Computed values

With DFT (LDA), we obtain for In2Cu in P4/mmm, #123 (at 20 GPa) a DOS within ~0.2 eV of E_F of 0.290 states/eV per atom.